{"formula": "ordered Hg0.125Mg0.875S0.75Se0.25", "sg": "P3m1", "xc": "PET-OMat-S (machine-learned potential)", "volume [Å³ per atom]": 24.5}